Simulation summary

harmonic transition-state theory on r2SCAN+rVV10//rev-vdW-DF2 predicts that Cl transfer from adsorbed Si2Cl6 to the Mo/Si-terminated tetragonal MoSi2(110) surface to give SiCl2SiCl3* and Cl* (remark: the same calculation in rev-vdW-DF2 missed its lab check on barriers; the barrier may be too low, as DFT didn't follow the whole path; it probably has a faster way to split) has a log10(k_f/s⁻¹) at 200 °C of 11.6, a log10(k_f/s⁻¹) at 300 °C of 11.8, a log10(k_f/s⁻¹) at 400 °C of 11.9, a log₁₀(k_−1/s⁻¹), reverse step, per site with θ = 1 for each reacting adsorbate, T = 300 °C of 3.0 and a log10 of the reactive sticking coefficient at 300 °C of 0.0. DD-PBE0 on HSE06 geometries gives an Os_Ti center in rutile titanium(IV) oxide (space group P42/mnm) (charge -1, spin 1/2, about C2h symmetry, nucleus: Ti with 6 O at 1.87 to 2.05 Å, 2.84 Å from the atom with the most spin, mean of 2 alike) (remark: hardly checked against measurements for such a metal) an A_iso(⁴⁷Ti) of -0.45 MHz and an A_dip(⁴⁷Ti) (A∥ = A_iso + 2A_dip) of -0.29 MHz. rev-vdW-DF2//r2SCAN+rVV10 gives the reaction Cd(NMe2)* + F* + Ga(NMe2)3(g) → Cd(NMe2)2* + GaF(NMe2)2(g) at a top Cd atom (originally bonded to 7 F) on CdF2 surface with (111) orientation (1.50 nm² surface cell) (remark: not checked against measurements; a state may be metastable) a reaction energy of the ligand's uptake of 0.32 eV. LAK on r2SCAN geometries gives an O atom (bonded to 1 In, 2 Ga and 1 Zn; 2.93 Å from the defect) at an O vacancy with one H 2.9 Å away (charge -1; as H on metal; the missing O was bonded to 3 In; the metals nearest to the vacant site are In at 1.9 Å, In at 1.9 Å, In at 2.0 Å, Zn at 2.9 Å and Ga at 3.5 Å) in a-InGaZnO4 cooled at a rate of 3 × 10¹² K/s (remark: such values missed their lab check; a learned potential made the glass; metals trap two of the electrons, and in HSE06 such forms are almost never as stable as charge +1; includes a lasting rearrangement of the glass) a C_Q (e²qQ/h) of ¹⁷O of 3.20 MHz.